Computed values

| Compound | Space group | Method | Result |
|---|---|---|---|
| Mg2RhHg2 | I4/mmm, No. 139 | r²SCAN | V/N 18.8 Å³ per atom |
| La6RuRh2Pt | R3, No. 146 | r²SCAN | shear modulus G 17.0 GPa; E 45.6 GPa; Poisson's ratio σ 0.35; crystallographic density Dx 7.45 g/cm³; bulk modulus −V(∂P/∂V) 49.4 GPa; universal anisotropy index A^U 0.17 |
| Am(CO3)F | P-62m | HSE06 | theoretical band gap 3.37 eV |
| Au8Al3 | R-3c, No. 167 | r²SCAN | shear modulus G 37.4 GPa; E 103 GPa; Poisson's ratio σ 0.38; crystallographic density Dx 14.9 g/cm³; bulk modulus −V(∂P/∂V) 144 GPa; universal anisotropy index A^U 0.13 |